Simulation summary

NbIn [P21/m] by rMS-RPBEl -> near-Fermi-level density of states (DOS, window half-width ≈ 0.2 eV) 0.415 states/eV per atom, Fermi velocity averaged over the Fermi surface 3.925 10⁵ m/s